Computed values

r2SCAN+rVV10 with HSE06 band edges gives substitutional Zr on the Tb site in CsTbZnSe3 [No. 63] a photoluminescence linewidth at 300 K for recombination of a valence-band hole with the defect in charge state 0 of 0.32 eV.

r2SCAN+rVV10 with HSE06 band edges predicts that substitutional Li on the Hg site in mercury(II) hydroxide nitrate (Hg(NO3)(OH)) [No. 14] (in equilibrium with the host's decomposition products) has a defect formation energy with EF halfway between the VBM and CBM of 0.90 eV.

r2SCAN+rVV10 with HSE06 band edges predicts that substitutional Te on the Sb site in CuScSb2S5 [No. 36] (4a site, fractional coordinates 0, 0.41, 0.19, growth limit where the defect forms most readily) has a defect formation energy at the valence band maximum (q = +1) of 0.86 eV and a defect formation energy at the valence band maximum (q = -1) of 2.75 eV.

HSE06 predicts that interstitial Ge in PtIn6Ge2O9 [Fm-3m] (remark: further charges may be stable) has a charge-state transition level (+4/+2) referenced to the VBM of 0.89 eV, a charge-state transition level (+4/+2) under the CBM of 1.65 eV, a charge-state transition level (+2/0) referenced to the VBM of 1.65 eV and a charge-state transition level (+2/0) under the CBM of 0.89 eV.